{"compound": "Sb2OTe2", "space_group": "C2/m", "system": "sheet, 2 layers", "method": "PBE+D3", "electron affinity χ [eV]": 3.66}
{"compound": "GaIn2P3(100)", "space_group": "I-4m2, #119", "system": "slab thickness = 4.1 Å", "method": "PBE", "electron affinity χ [eV]": 3.87}